{"formula": "LaAu₃O₆", "sg": "C2/c", "xc": "DFT-HSE06", "calculated electronic band gap [eV]": 2.7}
{"formula": "Zn₂₃GaCr₇TaN₃₂", "sg": "Cm", "xc": "DFT-HSE06", "calculated electronic band gap [eV]": 2.2}
{"formula": "Er2GeI2", "sg": "R-3m", "case": "(0001) surface", "xc": "r2SCAN+rVV10", "E_surf [J/m2]": 0.1}
{"formula": "Co6Pt18BP3", "sg": "P4/mmm", "xc": "DFT-r2SCAN", "net magnetization [μB/atom]": 0.6}
{"formula": "ordered In₀.₅Al₀.₅Sb", "sg": "P4̄m2", "case": "(112) slab", "xc": "r2SCAN+rVV10", "ionization energy [eV]": 5.0}
{"formula": "CsBa₂TcO₆", "sg": "P2₁/c", "xc": "DFT-r2SCAN", "calculated electronic band gap [eV]": 1.5}
{"formula": "InGa2AlAs4", "sg": "Pmn21", "xc": "DFT-HSE06", "calculated electronic band gap [eV]": 1.4}
{"formula": "Ba₂PdSe₃", "sg": "Immm", "xc": "DFT-HSE06", "net magnetization [μB/atom]": 0.0}
{"formula": "Zr₅CN₄", "sg": "R3̄m", "case": "element: N", "xc": "r2SCAN, initial state alone", "average N 1s binding energy in the initial-state approximation [eV]": 396.96, "span of 1s core-level energies over all nitrogen sites without final-state effects [eV]": 0.12}
{"formula": "KSrSb", "sg": "F4̄3m", "xc": "r2SCAN+rVV10", "net magnetization [μB/atom]": 0.0}
{"formula": "Cu₂TiO₃", "sg": "Pccm", "xc": "DFT-r2SCAN", "ρ [g cm⁻³]": 4.21, "ΔE vs. competing phases [meV per atom]": 64, "crystal binding energy relative to isolated atoms [eV per atom]": 5.36}
{"formula": "Ag₁₅Be₈AuGe₈O₃₂", "sg": "I4̄", "xc": "DFT-HSE06", "enthalpy of formation [eV per atom]": -1.4}
{"formula": "V₃IrAl₂", "sg": "P6/mmm", "case": "(202̄1) slab", "xc": "DFT-PBEsol", "E_surf [J/m2]": 2.3}
{"formula": "Ta₂Ni₅Pd", "sg": "P4/mmm", "xc": "DFT-PBEsol", "shear modulus G [GPa]": 103, "Young's modulus [GPa]": 271}
{"formula": "PrGa₂Al₂", "sg": "I4/mmm", "xc": "DFT-r2SCAN", "ρ [g cm⁻³]": 5.60, "ΔE vs. competing phases [meV per atom]": 1, "density of states at the Fermi energy [per eV per atom]": 0.41}
{"formula": "Ba₂Sc₅Pt₄Sb₅S₂", "sg": "I4̄m2", "xc": "DFT-r2SCAN", "calculated electronic band gap [eV]": 0.0}